DFT results

Formula & Symmetry & System & Theory & Remark & Result \\
\hline
Pbcn-phase HfO$_{2}$ with Lu and Nb substituting 3.12% and 3.12% of the cations, respectively & - & σ = 0, single SQS configuration, Hf$_{30}$LuNbO$_{64}$ & r²SCAN & not checked against measurements & computed band gap (counting any defect levels) 4.03 eV \\
4H-SiC & P6$_{3}$mc & diffusion of the $\mathrm{Bi_{Si}}$-$\mathrm{v_{Si}}$ complex, path: the lowest for long-range travel within one plane, charge +1 & HSE & a rival form or path lies close; the supercell may bias an open shell's anisotropy; not checked against measurements & lowest principal value of the saddle's elastic dipole less the ground state's orientation average (positive if it expands the crystal) 7.4 eV; middle principal value of the saddle's elastic dipole less the ground state's orientation average (positive if it expands the crystal) 9.1 eV; highest principal value of the saddle's elastic dipole less the ground state's orientation average (positive if it expands the crystal) 34.4 eV \\
Si$_{0.5}$Ge$_{0.5}$(100)(2×1) with one H per dimer atom & - & etch step (*Ge)SiH3 + H(g) → *Ge• + SiH4(g) (H• breaking the last Si-Ge back bond, from the Si side; once the site has reacted with 2 H2), initial bond lengths at one Si site: Si–H 1.48, 1.48, 1.49 Å, Si–Ge 2.39 Å, cell area 1.22 nm² & HSE06-D3(BJ)//r²SCAN+rVV10 & this method missed its lab check on barriers; its electronic state is in doubt; no saddle was found; one random arrangement of the alloy; semilocal DFT tends to lower or remove radicals' barriers & overall barrier (largest rise from any state to a later one, desorption included) 0.36 eV \\
the gas-phase dissociative ionization e⁻ + C5Me5H → C9H13 (SMILES CC1=C(C)C(C)=C(C)[CH]1) + CH3⁺ + 2 e⁻ & - & parent molecule: pentamethylcyclopentadiene & B2GP-PLYP-D3(BJ)//ωB97X-D3(BJ) & this method's mean absolute error is over its lab check's limit & thermochemical threshold energy at 0 K 12.60 eV \\
reaction Ir(EtCp)(cod)* → Ir(cod)* + (EtCp)* on Al/Ir-terminated IrAl(110) & - & cod: 1,5-cyclooctadiene & harmonic transition-state theory on RPBE//rev-vdW-DF2 & the saddle is mainly another motion than the bond's breaking; the reactant is unbound in this method, so this means little & log10 of the forward rate constant in s⁻¹ (200 °C) -2.8; log10 of the forward rate constant in s⁻¹ (300 °C) -0.1; log10 of the forward rate constant in s⁻¹ (400 °C) 1.8 \\
formation of CH* and adsorbed atomic carbon from CHC* on silicon-terminated IrSi(011) in the b < a < c cell setting & - & - & harmonic transition-state theory on optB88-vdW//rev-vdW-DF2 & the same calculation in rev-vdW-DF2 missed its lab check on barriers; the barrier may be too low, as DFT didn't follow the whole path & log10 of the forward rate constant in s⁻¹ (200 °C) -11.4; log10 of the forward rate constant in s⁻¹ (300 °C) -7.0; log10 of the forward rate constant in s⁻¹ (400 °C) -4.0; log10 of the backward rate constant in s⁻¹ (300 °C, per site at unit coverages) 6.1 \\
otherwise Cl-terminated Ge(001)-(2×1) & - & reaction Ge2H6(g) → GeH3* + GeH3* (dissociative adsorption) at the two atoms of one dimer (bare Ge and bare Ge), 2.56 nm² simulation cell & RPBE//r²SCAN+rVV10 & r2SCAN+rVV10 missed its lab check on barriers; a lower path may exist & activation barrier (from the adsorbed state) 1.13 eV; transition-state energy (relative to the separated reactants) 1.04 eV; reverse barrier 1.99 eV \\
elementary step *Ir(CH$_{3}$C(O)CC(CH$_{3}$)O)(acac) → *Ir(acac) + *CH$_{3}$C(O)CC(CH$_{3}$)O over Ir(211) & - & acac: acetylacetonate & RPBE//rev-vdW-DF2 & this method puts whole depositions too far uphill & reaction energy (each species adsorbed separately) -0.58 eV \\
hydroxylated ($\bar{1}$11) surface of monoclinic HfO$_{2}$, bearing 2.3 terminal and 2.3 bridging OH groups per square nanometre & - & reaction (O)2Hf(NMe2)2* + H2O → (O)2Hf(NMe2)(OH)* + HNMe2 (co-reactant's ligand exchange; following O-H* + Hf(NMe2)4 → O-Hf(NMe2)3* + HNMe2 and then O-H* + O-Hf(NMe2)3* → (O)2Hf(NMe2)2* + HNMe2; the grafted Hf is bonded to four O of the surface), 1.31 nm² simulation cell & rev-vdW-DF2//r²SCAN+rVV10 & r2SCAN+rVV10 missed its lab check on barriers; the barrier may be largely the molecule's release from another site & activation barrier (from the adsorbed state) 0.73 eV; transition-state energy (relative to the separated reactants) -0.58 eV; reverse barrier (from the adsorbed products) 0.98 eV; overall barrier (largest rise from any state to a later one, desorption included) 1.10 eV \\
clean Ru(0001) & - & reaction RuO4 → RuO3* + O* at a full inhibitor layer of butanal (bound by butanal → C4H7O* + ½ H2; 3.8 per nm²), 1.57 nm² periodic slab model & r²SCAN+rVV10 & not checked against measurements; the inhibitors move aside, over an unknown barrier & reaction energy (from the separated reactants to the adsorbed products) -3.69 eV \\
gaseous SnMe(NH2)3 & - & name: triamido(methyl)tin & ωB97X-D3(BJ) & - & Hirshfeld charge on the Sn atom 0.64 e; Hirshfeld charge on the methyl ligand -0.09 e; Hirshfeld charge on each amido ligand -0.18 e \\
c-Si & - & $\mathrm{F_{Si}}$ & DD-RSH-CAM & - & transition level above valence band (+1/0) 0.48 eV; transition level below conduction band (+1/0) 0.60 eV; transition level above valence band (0/-1) 0.81 eV; transition level below conduction band (0/-1) 0.27 eV \\
free-standing ZrO$_{2}$ slab (parent phase: polar orthorhombic Pca21, orientation: (001), cation layers: 8) & - & polar axis along c, 2 × (O → 2 F) per face per 27 Å² cell, face polarity as cut & r²SCAN+rVV10 & not checked against measurements; the film left that phase as it relaxed, and what it became depends on the search & excess energy per surface area (mean of both faces, relative to the crystal and free HF and H2O at 0 K) -1.410 J/m²; energy relative to the bulk monoclinic (P21/c) phase and free HF and H2O at 0 K -258.9 meV per cation; vacuum level at the polarization's positive face minus that at its negative face 0.01 eV \\
sapphire (Al$_{2}$O$_{3}$) & - & $\mathrm{C_{Al}}$, charge +3, spin 1, about C1 symmetry, nucleus: O with 3 Al at 1.88 to 2.00 Å, with the most spin, mean of 2 alike & DD-PBE0 on HSE06 geometries & - & isotropic ¹⁷O hyperfine coupling a -29.4 MHz; axial ¹⁷O hyperfine coupling b (A∥ = a + 2b) -61.4 MHz; quadrupole coupling eQVzz/h of ¹⁷O -12.8 MHz; net spin on the atom (in its Voronoi cell) 0.793 electrons \\
cubic Pt$_{2}$ZrIn & Fm$\bar{3}$m & crystal structure from r2SCAN & HSE & the lattice has imaginary phonons at 295 K in one or more functionals & product ρλ of resistivity and mean free path (constant mean free path) 10.4 ×10⁻¹⁶ Ω m² \\
gaseous ZrF4(CO) & - & name: carbonyltetrafluorozirconium & B2GP-PLYP-D3(BJ)//ωB97X-D3(BJ) & not checked against measurements; DFT may falsely share the charge between the ion's pieces & adiabatic ionization energy (the cation is in loosely held pieces) 12.23 eV \\
gas-phase dissociative electron attachment e⁻ + Si(nPr)(OMe) → Si(nPr) + OCH3⁻ & - & - & r²SCAN-D4//ωB97X-D3(BJ) & not checked against measurements & thermochemical threshold energy at 0 K 3.04 eV \\
InGaZnO$_{4}$ in non-crystalline form & - & reaction Ga-O + H2 → Ga-H + H-O of one molecule with one Ga-O bond, lowest value found among bonds of this type & r²SCAN+rVV10 & barely checked against measurements; a learned potential made the glass; probably about 0.2 eV too low, to judge by coupled cluster on molecules; the search is unsure in glasses with a metal; reducing the cations instead may be far more favourable; the attacked bond doesn't fully break & transition-state energy (relative to the free gas and the empty glass) 0.99 eV \\
the gas-phase dissociative ionization e⁻ + InH(OH)2 → InH(OH) + OH⁺ + 2 e⁻ & - & - & B2GP-PLYP-D3(BJ)//ωB97X-D3(BJ) & not checked against measurements & thermochemical threshold energy at 0 K 16.66 eV \\
amorphous phase of In-Ga-Zn-O with 4:2:3 cation stoichiometry & - & hydroxyl's O at interstitial H (charge +1) & r²SCAN with a full core hole & such values missed their lab check; a learned potential made the glass; some sites aren't minima in HSE06; some sites include a lasting rearrangement of the glass & shift of the centroid of the O K-edge absorption (relative to the same atom without the defect, mean over 16 sites) 0.97 eV; shift of the centroid of the O K-edge absorption (relative to the same atom without the defect, lowest of 16 sites) 0.68 eV; shift of the centroid of the O K-edge absorption (relative to the same atom without the defect, highest of 16 sites) 1.41 eV; scatter (1σ) of the shift of the centroid of the O K-edge absorption (over 16 sites) 0.20 eV; shift of the centroid of the O K-edge absorption (relative to the same atom without the defect, mean over the 3 sites where it's bonded to 2 In and 1 Zn) 1.11 eV; shift of the centroid of the O K-edge absorption (relative to the same atom without the defect, mean over the 6 sites where it's bonded to 1 In and 2 Zn) 0.88 eV \\
rhombohedral MoS$_{2}$ & - & $\mathrm{P_{i}}$ & HSE & a lower state may be missing; a further charge may be stable; this method missed its lab check & highest stable charge 0.00 e; lowest stable charge -1 e \\
interstitial hydrogen in amorphous indium zinc oxide (In:Zn = 5:1) & - & charge state -1, hydroxyl group, O–In bonds 2.19 and 2.27 Å, O–Zn bond 2.24 Å, nearest H···O contact 1.77 Å & r²SCAN & a learned potential made the glass; this method's wavenumbers just missed their lab check & harmonic O-H stretch wavenumber 3199 cm-1; O-H bond length 0.991 Å; Bader charge of H 0.58 e \\
interstitial carbon at the asymmetric 35.4° Σ27 grain boundary (1 $\bar{4}$ 1)/($\bar{1}$1 $\bar{4}$ 5) in face-centred cubic copper & - & site 1 of 65, sorted from most to least stable with an ML potential, 1.23 solute atoms nm⁻² & r²SCAN & not checked against measurements; the solute changed the boundary's structure; includes a gain of the host's own & segregation energy from its most stable site in bulk Cu (negative if bound) -0.91 eV \\
bulk LiF & Fm-3m & etch reaction LiF(s) + NMe3(g) → LiF(NMe3)(g) & r²SCAN+rVV10 & - & overall reaction energy per atom removed 2.13 eV \\
the reaction Al(CH3)2(Cp)* → Al(CH3)2* + (Cp)* on Al/Rh-terminated RhAl(110) & - & - & RPBE//rev-vdW-DF2 & this method puts whole depositions too far uphill & reaction energy (each species adsorbed separately) -0.16 eV \\
gas-phase dissociative electron attachment e⁻ + SiCl3(NHtBu) → SiCl2(NHtBu)⁻ + Cl & - & - & PBE0-D3(BJ)//ωB97X-D3(BJ) & not checked against measurements & thermochemical threshold energy at 0 K 2.55 eV \\
the gas-phase dissociative electron attachment e⁻ + TiCp(NH2) → TiCp⁻ + NH2 & - & - & ωB97M-V//ωB97X-D3(BJ) & not checked against measurements; a ground state's spin is unsure & thermochemical threshold energy at 0 K 3.74 eV \\
one N atom replacing one O atom in amorphous In-Zn oxide (In:Zn atomic ratio 1:1) & - & O site whose first shell was Zn (1.97, 1.98, 2.02 Å) and In (2.21 Å), electron chemical potential at the CBM, atomic chemical potentials set by ½N$_{2}$ and ½O$_{2}$ & HSE & a learned potential made the glass; not checked against measurements, and a related check on crystals missed; one site in one model & formation energy (charge +1) 5.27 eV; formation energy (charge -1) 4.13 eV \\
F adatom on the Si-terminated (110) surface of Mo$_{5}$Si$_{3}$ & - & - & rev-vdW-DF2 & - & shortest bond from adsorbate F to surface Si 1.64 Å \\
B4 ZnO & - & $\mathrm{v_{O}}$–$\mathrm{H_{i}}$, net spin moment: 1 μB for charge +2, 0 μB for charge +1, metastable defect configuration for charge +1 & r²SCAN & one charge is never the lowest (negative U); the pair isn't bound at some charges; one charge would lose its carrier to a band; this method missed its lab check & transition level above valence band (+2/+1) -0.07 eV; transition level below conduction band (+2/+1) 1.33 eV \\
host Ga-O bond close to the interface of an amorphous Al$_{2}$O$_{3}$ film on amorphous In$_{3}$GaZn$_{2}$O$_{8}$ & - & 0.4 Å into the amorphous Al2O3 from interface 1, total charge 0, reaction: Ga-O + H2 → Ga-H + H-O & HISS & one path at one site in one model; not checked against measurements & forward barrier 1.44 eV; reverse barrier 0.36 eV; reaction energy (final less initial state) 1.08 eV \\
gas-phase reaction of Rh(CH2CHCH2)3 with (CH3)2NNH2 to form Rh(CH3N(CH3)NH)(CH2CHCH2)2 by proton transfer and CH3CHCH2 elimination & - & - & transition-state theory with Eckart tunneling on r²SCAN-D4//ωB97X-D3(BJ) & the same calculation in ωB97M-V missed its lab check on rates & log10 of the rate constant in cm³ molecule⁻¹ s⁻¹ (100 °C, high-pressure limit) -22.9; log10 of the rate constant in cm³ molecule⁻¹ s⁻¹ (200 °C, high-pressure limit) -21.6; log10 of the rate constant in cm³ molecule⁻¹ s⁻¹ (300 °C, high-pressure limit) -20.7; log10 of the rate constant in cm³ molecule⁻¹ s⁻¹ (400 °C, high-pressure limit) -20.1 \\